First-principles data

ZrAl3-type Pd₃In, r2SCAN structure
functional: HSE06 + Boltzmann transport with a constant relaxation time
remark: the same calculation in r2SCAN missed its lab check on Hall coefficients for a constant mean free path
ordinary R_H at 295 K (H ∥ a, low-field limit, negative if electron-like): 9.03 ×10⁻¹⁰ m³/C
low-field ordinary Hall coeff. (295 K, B ∥ c, n-type negative): 2.00 ×10⁻¹⁰ m³/C
ordinary Hall coefficient R_0 in the weak-field limit at 295 K, averaged over directions (negative for electron-like carriers): 6.68 ×10⁻¹⁰ m³/C

L12 TiIr3 (Pm-3m), r2SCAN structure
functional: LAK + Boltzmann transport with a constant mean free path
remark: the same calculation in r2SCAN missed its lab check
ordinary Hall effect (OHE) coefficient at 295 K (weak field, negative for electrons): 1.85 ×10⁻¹⁰ m³/C

AuCu3-type LaPb₃, r2SCAN structure
functional: r2SCAN + Boltzmann transport with a constant relaxation time
remark: this method missed its lab check on Hall coefficients for a constant mean free path; the mean Hall coefficient's sign depends on the scattering that is assumed
ordinary Hall effect (OHE) coefficient at 295 K (weak field, negative for electrons): -0.197 ×10⁻¹⁰ m³/C

IrTe₂ (C2), r2SCAN structure, axes b < a < c
functional: r2SCAN + Boltzmann transport with a constant relaxation time
remark: this method missed its lab check on Hall coefficients for a constant mean free path; without dispersion, so weakly bound layers or chains may lie too far apart; the mean Hall coefficient's sign depends on the scattering that is assumed; so anisotropic that a polycrystal's value can lie far from the mean
ordinary Hall coefficient R_0 in the weak-field limit at 295 K, averaged over directions (negative for electron-like carriers): -6.14 ×10⁻¹⁰ m³/C

AlB2-type TaB2 (P6/mmm), r2SCAN structure
functional: r2SCAN + Boltzmann transport with a constant relaxation time
remark: this method missed its lab check on Hall coefficients for a constant mean free path
ordinary R_H at 295 K (H ∥ a, low-field limit, negative if electron-like): -1.17 ×10⁻¹⁰ m³/C
low-field ordinary Hall coeff. (295 K, B ∥ c, n-type negative): -0.942 ×10⁻¹⁰ m³/C
ordinary Hall coefficient R_0 in the weak-field limit at 295 K, averaged over directions (negative for electron-like carriers): -1.10 ×10⁻¹⁰ m³/C

Nb₅Pd₄P₄ (I4/m), r2SCAN structure
functional: r2SCAN+SOC + Boltzmann transport with a constant mean free path
remark: the same calculation in r2SCAN missed its lab check
ordinary R_H at 295 K (H ∥ a, low-field limit, negative if electron-like): 0.851 ×10⁻¹⁰ m³/C
low-field ordinary Hall coeff. (295 K, B ∥ c, n-type negative): 6.79 ×10⁻¹⁰ m³/C
ordinary Hall coefficient R_0 in the weak-field limit at 295 K, averaged over directions (negative for electron-like carriers): 2.83 ×10⁻¹⁰ m³/C

Sb (Pm-3m), r2SCAN structure
functional: PBEsol + Boltzmann transport with a constant mean free path
remark: the same calculation in r2SCAN missed its lab check; without dispersion, so weakly bound layers or chains may lie too far apart; the lattice has imaginary phonons at 295 K in one or more functionals
ordinary Hall effect (OHE) coefficient at 295 K (weak field, negative for electrons): 0.098 ×10⁻¹⁰ m³/C

YNiSn (Pnma), r2SCAN structure, axes b < a < c
functional: LAK + Boltzmann transport with a constant mean free path
remark: the same calculation in r2SCAN missed its lab check; so anisotropic that a polycrystal's value can lie far from the mean
ordinary R_H at 295 K (H ∥ a, low-field limit, negative if electron-like): 5.32 ×10⁻¹⁰ m³/C
ordinary low-field Hall coefficient R_H for B ∥ b at 295 K (negative for electrons): -0.603 ×10⁻¹⁰ m³/C
low-field ordinary Hall coeff. (295 K, B ∥ c, n-type negative): 3.08 ×10⁻¹⁰ m³/C
ordinary Hall coefficient R_0 in the weak-field limit at 295 K, averaged over directions (negative for electron-like carriers): 2.60 ×10⁻¹⁰ m³/C